Simulation summary

Crystal	Space group	Case	Functional	Remark	Result
amorphous SiO2 with 4.1 OH per nm²	-	reaction C3H9Si* + NH3 → C3H11NSi + H* at a full inhibitor layer of (dimethylamino)trimethylsilane (bound by SiMe3(NMe2) + H* → SiC3H9* + C2H7N; 2.8 per nm²), 1.45 nm² cell, gas at 10 Pa	transition-state theory on rev-vdW-DF2//r2SCAN+rVV10	r2SCAN+rVV10 missed its lab check on layers' densities and losses; one patch of a glass that a learned potential made; the loss may only thin the layer; the slab has a lower form	log10(r_net / s⁻¹) per site at 150 °C, competing reactions neglected -11.5; log10(r_net / s⁻¹) per site at 250 °C, competing reactions neglected -9.3; log10(r_net / s⁻¹) per site at 350 °C, competing reactions neglected -7.8; log10(r_net / s⁻¹) per site at 450 °C, competing reactions neglected -6.7
two-atom system of uncharged Pd and I in free space	-	lowest-lying state found, measured from the free-atom dissociation limit	scalar-relativistic LDA	not checked against measurements	potential energy of interaction with the atoms 1.4 Å apart 42.44 eV; potential energy of interaction with the atoms 1.5 Å apart 25.89 eV; potential energy of interaction with the atoms 1.6 Å apart 15.19 eV; potential energy of interaction with the atoms 1.8 Å apart 3.739 eV; potential energy of interaction with the atoms 2 Å apart -0.950 eV; potential energy of interaction with the atoms 2.2 Å apart -2.646 eV
a-InGaZnO (In:Ga:Zn = 2:1:1)	-	O atom (bonded to 2 In, 1 Ga and 1 Zn; 3.95 Å from the defect) at interstitial H (charge -1; as a hydroxyl; nearest metals Zn at 2.4 Å, Ga at 2.9 Å, In at 2.9 Å, In at 2.9 Å and In at 3.0 Å)	HSE06 on r2SCAN geometries	such values missed their lab check; a learned potential made the glass; it may ionize in a larger cell; metals trap two of the electrons, and in HSE06 such forms are almost never as stable as charge +1; the sign means little, as η is near 1	¹⁷O quadrupolar coupling constant C_Q 2.22 MHz
zinc orthostannate	P4_122, tetragonal	interstitial Mg atom, using elemental reference phases for the atomic chemical potentials	rev-vdW-DF2 with HSE06 band edges	a lower state may be missing; the guest may have taken a host atom's site; not checked against measurements	formation energy ΔEf with the Fermi level at the center of the bandgap -3.14 eV; ground-state defect charge for EF − EV = Eg/2 2 e
the gas-phase reaction SiHMe(OEt)2 + HF → SiHF(OEt)2 + CH4	-	-	PBE0-D3(BJ)	-	reaction enthalpy at 298 K -144.1 kJ mol⁻¹; ΔrS(298 K, 1 bar) 1 J/(mol K)
Si2N2O	Cmc21	B on Si's site next to interstitial H, charge -1, spin 1/2, about C1 symmetry, nucleus: O with 2 Si at 1.62 Å, 2.49 Å from the atom with the most spin	r2SCAN on HSE06 geometries	this charge is never the stable one; in a test radical the isotropic part was over 25% off the all-electron value	¹⁷O A_iso -16.0 MHz; electron–nuclear dipolar coupling constant T for ¹⁷O (A∥ = A_iso + 2T) -3.52 MHz
the reaction Al(CH3)2I* → Al(CH3)I* + CH3* on Cu(111)	-	-	RPBE//rev-vdW-DF2	-	transition-state energy relative to the adsorbed reactant 0.78 eV; transition-state energy relative to the gas-phase reactant 0.30 eV
Si dangling bond backed by three C near the nitrided SiO2/4H-SiC interface on the polar faces	-	0.7 Å into the 4H-SiC from interface 1, the Si face, (0001), of 4H-SiC against nitrided SiO2	DFT (r2SCAN)	one site in one model; the same calculation in HSE06 failed its lab check	effective U for charge state 0 1.37 eV
a-InGaZnO4 (low density, 5.24 g/cc)	-	O atom (bonded to 1 In, 1 Ga and 2 Zn; to 1 In, 1 Ga and 1 Zn without the defect; 2.87 Å from the defect) at interstitial H (charge -1; as H on metal; nearest metals In at 1.9 Å, In at 2.1 Å, Ga at 3.1 Å, Zn at 3.3 Å and Zn at 3.5 Å)	DFT (r2SCAN)	not checked against measurements; a learned potential made the glass; usually not the lowest form at this charge; without the cell's charged background, about 0.2 eV higher per unit of positive charge; with the core hole its sign may differ	initial-state O 1s core-level shift (CLS) from the mean O binding energy in the defect-free film -0.24 eV; O 1s binding energy shift in the initial-state approximation, relative to the same atom without the defect -0.08 eV
H:Si(111) surface	-	reaction SiH3(g) + H* → SiH4(g) (abstraction by a radical) at a surface Si atom, in-plane supercell area of 1.15 nm²	HSE06-D3(BJ)//r2SCAN+rVV10 with a CCSD(T) cluster correction	not checked against measurements	E(pre-reaction complex) − E(surface) − E(gas-phase reactant) -0.16 eV; reaction energy from separated reactants to separated products -0.56 eV; net energy change for adsorption plus surface reaction, starting from separated reactants and excluding product desorption -0.74 eV; gaseous product desorption energy 0.18 eV
gas-phase reaction HfCpCl3 + Si(OCH3)(OSiH3)3 → Hf(CH3O)CpCl2 + SiCl(OSiH3)3	-	second reactant: a molecular model of a methoxy group; surface modeled: silica	transition-state theory with Eckart tunneling on PBE0-D3(BJ)//ωB97X-D3(BJ)	not checked against measurements; another of the model's groups binds in the highest saddle, which may lie too low	log10 rate constant (cm3 molecule-1 s-1, 100 °C, high-P limit) -25.9; log10 rate constant (cm3 molecule-1 s-1, 200 °C, high-P limit) -24.4; log10 rate constant (cm3 molecule-1 s-1, 300 °C, high-P limit) -23.4; log10 rate constant (cm3 molecule-1 s-1, 400 °C, high-P limit) -22.6
gaseous NbCl	-	name: niobium monochloride	ωB97X-D3(BJ)	-	zero-point energy correction 0.024 eV; harmonic frequency 394 cm-1